Simulation summary

| compound | symmetry | system | functional | remark | surface energy per unit area [J m-2] |
|---|---|---|---|---|---|
| Ti₄MnN₂(001) | Cmcm, #63 | - | r2SCAN | - | 2.09 |
| Mn₅FeIr₃(331) | Cmcm, #63 | - | r2SCAN | - | 2.02 |
| MnFeC(101̄0) | P6₃mc, #186 | no spin | PBEsol | - | 3.38 |
| MgCuAs(100) | Pnma, #62 | - | r2SCAN | - | 0.82 |
| columbite-type cadmium metavanadate(310) | - | - | r2SCAN | - | 0.65 |
| Cs4Sb2IBr2Cl9 | I-4m2 | (112) surface, another cut | r2SCAN | - | 0.16 |
| Mg₂AsBr(101) | I4̄2d, #122 | - | r2SCAN | perhaps lowered by a distortion | 0.48 |
| RbEuS2 | R-3m | (10-14) surface | r2SCAN | - | 0.36 |
| Ca₁₀Al₆Si₁₃N₃₀(012̄) | P1, #1 | - | r2SCAN | may be polar | 1.60 |
| Rh₅BeAl₄(105) | P4/mmm, #123 | - | r2SCAN | - | 2.23 |
| Y₂NF₃(100) | P4₂/mcm, #132 | - | r2SCAN | - | 0.93 |
| Sc₆Ni₈Rh₈Si₇(111) | Fm3̄m, #225 | no spin | r2SCAN | - | 1.94 |
| B20-type manganese monogermanide(201) | - | - | r2SCAN | - | 1.00 |
| CoFe₃N₄(331) | P4̄3m, #215 | - | r2SCAN | - | 1.55 |
| niobium oxyphosphate(101̄) | C2/c, #15 | - | r2SCAN | - | 0.22 |
| Co3Si5 | R-3m | (0001) surface, no spin | r2SCAN | - | 1.73 |
| H₆B₈O₁₅(010) | Aem2, #39 | - | r2SCAN+rVV10 | - | 0.47 |
| Ti4MnIn2Al | P4/mmm | (001) surface | r2SCAN | - | 1.75 |
| BaBe₃O₄(101̄0) | P6̄2c, #190 | - | r2SCAN | - | 1.19 |
| Sc₃Fe₂RuGa₉(001) | P4/mmm, #123 | - | r2SCAN | - | 1.58 |
| LiBiSe₂(011̄1) | P3m1, #156 | - | r2SCAN+rVV10 | - | 0.43 |
| Y₃ThSbO₅(101) | Imm2, #44 | - | r2SCAN | - | 0.88 |
| Fe3Co4 | R-3 | (3-2-12) surface | r2SCAN | - | 2.59 |
| Fe₂RuPd(331) | Fm3̄m, #225 | - | r2SCAN | - | 2.32 |
| HfO2 | P42/nmc | (001) surface | r2SCAN | - | 1.42 |
| Zr₂Nb₅WFe₁₁(101̄1) | P6̄m2, #187 | - | r2SCAN | - | 2.57 |
| tavorite lithium nickel fluorosulfate(011̄) | - | - | r2SCAN+U | - | 0.60 |
| NbMn₆AlC₂(100) | Fm3̄m, #225 | - | r2SCAN | - | 1.86 |
| Mn₂Fe₂Co(112̄3) | R3̄m, #166 | - | r2SCAN | - | 2.11 |
| MnIr₃Ga₂(101̄3) | P3̄m1, #164 | - | r2SCAN | - | 2.03 |
| Co₂NbSn(301) | I4/mmm, #139 | - | PBEsol | - | 1.86 |
| BC3N | R3m | (10-11) surface | r2SCAN | may be polar | 4.53 |